Simulation summary

At the level of a mean-field microkinetic model on rev-vdW-DF2 (worse than guessing on published processes), Cu thermal ALD process [CuI]3/HCOOH on Cu(111) (doses: 10 Pa for 2 s then 100 Pa for 10 s, with 5 s purges) (remark: this model missed its lab check; growth may be false or begin too cold, as the functionals may put it too far downhill; by-products leave only because the model's crowding weakens their binding; unlimited, CVD-like growth from an endless supply of gas) shows a net Cu growth per cycle (300 °C) of 0.18 atoms/nm² and a net Cu growth per cycle (400 °C) of 4.0 atoms/nm².